DFT results

Task: estimate the MACE-MPA-0 (machine-learned potential) result for YAuZnAl2 (I4mm).
Answer: incompressibility 92 GPa

Q: What does MACE-MPA-0 (machine-learned potential) give for WRh2Al (I4/mmm)?
A: The incompressibility is 244 GPa.

Task: estimate the PBEsol result for TiAgNiAl (F-43m).
Answer: incompressibility 153 GPa

Q: What does MACE-MPA-0 (machine-learned potential) give for PdNi2AgIn2 (Cmmm)?
A: The incompressibility is 88 GPa.